First-principles data

As₂Se₂S [C2/m] was studied in r2SCAN+rVV10, where its elastic constant (C46) equals 2.0 GPa.
Within r2SCAN+rVV10, AgP₁₀ [P1̄] is found to have an elastic constant (C44) of 34.4 GPa, an elastic constant (C55) of 7.2 GPa, an elastic constant (C66) of 10.2 GPa, an elastic constant (C14) of 0.9 GPa, an elastic constant (C15) of -0.8 GPa and an elastic constant (C16) of -2.7 GPa.